{"formula": "SiO2(101) surface in the α-cristobalite phase with a silanol number of 4.9 OH/nm² (single silanols)", "case": "etch step (*O)SnF3 + HF(g) → *OH + SnF4(g) (HF breaking the last Sn-O back bond; once the site has reacted with 2 HF; Sn in place of the reacting Si atom; the site also has a dative bond to *OH), supercell cross-section 1.63 nm²", "xc": "HSE06-D3(BJ)//r2SCAN+rVV10 with a ωB97M-V cluster correction", "remark": "r2SCAN+rVV10 missed its lab check on barriers", "E(TS) − E(adsorbed reactants) [eV]": 0.93, "TS energy relative to isolated reactants [eV]": 0.33, "activation energy Ea of the reverse reaction from an intermediate [eV]": 0.37, "overall Ea (max. rise from any state to a later one, incl. desorption) [eV]": 1.75}